DFT results

| Formula | Space group | Case | Theory | Remark | Result |
|---|---|---|---|---|---|
| SrPd2Ge2 | I4/mmm | neutral Sr interstitial, 25-atom cell, from the pure elements | PET-OMAD-S (machine-learned potential) | - | formation energy 3.3 eV |
| MnPtSb | No. 216 | (110) slab, 6.6 Å thick film | GGA-PBE | - | surface energy 1.0 J/m2 |
| Co5Pt | No. 10 | - | PET-OMat-S (machine-learned potential) | - | lowest optical phonon at the zone centre (negative if imaginary) 93.39 cm⁻¹ |
| GaAlSe3 | No. 8 | - | PET-MAD-S 1.6+D3(BJ) (machine-learned potential) | - | shear modulus (Hill average) 26.97 GPa; Young's modulus (Hill average) 70.24 GPa; Poisson's ratio (Hill average) 0.302; longitudinal speed of sound in a polycrystal 4.363 km/s; transverse speed of sound in a polycrystal 2.322 km/s; elastic Debye temperature 275.1 K |
| tetragonal hafnium oxide | - | (100) slab, 7.2 Å thick film | GGA-PBEsol | - | ionization energy 6.0 eV |
| millerite (nickel(II) sulfide) | No. 160 | (11-20) slab, 14.1 Å thick film | r²SCAN | - | density of states within about 0.2 eV of the Fermi level 0.364 states/eV per atom |
| NbZrN2 | No. 187 | sulfur replacing nitrogen (S(N)), 1 of 18 replaced | GGA-PBEsol | - | lattice constant a 3.065 Å; lattice constant c 5.572 Å; mean distance from the doped site to its 6 nearest neighbours 2.378 Å; change in volume per atom 2.604 % |
| Mg4GeSiO8 | No. 156 | neutral antisite silicon on the magnesium sublattice (Si(Mg)) (site 1 of 2), cell size N_atoms = 28 | GGA-PBE | - | computed widest gap near the Fermi level 1.744 eV; computed gap between filled and empty levels 1.108 eV |
| TiPdSi2 | No. 11 | (010) slab, 7.1 Å thick film | GGA-PBE | - | density of states within about 0.2 eV of the Fermi level 0.643 states/eV per atom |
| MgCdZn3Se5 | No. 44 | (100) slab, 6.1 Å thick film | r²SCAN | - | ionization energy 5.8 eV |
| MgMn4O6 | P-1 | Ru substituting for Mn (site 1 of 2), 1 in 12 | AM05 | - | computed widest gap near the Fermi level 0.272 eV; computed gap between filled and empty levels 0.272 eV |
| Ba2ZrHfO6 | No. 123 | neutral native barium interstitial (Ba(i)), vs. pure elements, 30 atoms/cell | MACE-MPA-0+D3(BJ) (machine-learned potential) | - | formation energy 9.6 eV |
| boron nitride (BN) | No. 187 | atomically thin sheet, 3 layers thick | r2SCAN+rVV10 | - | ionization energy 6.0 eV |
| In3Sn | No. 8 | (010) slab, 5.5 Å thick film | r2SCAN+D3(BJ)+SOC | doubtful: it includes the strain energy of another functional's geometry | surface energy 0.5 J/m2 |
| RuIr2NiSi8 | No. 65 | - | vdW-DF-cx | doubtful: it includes the strain energy of another functional's geometry | formation energy -0.4 eV/atom |
| gallium nitride (GaN) | - | slab model of the (110) surface, ~11 Å thick | PBE+D4 | - | ionization energy 5.8 eV |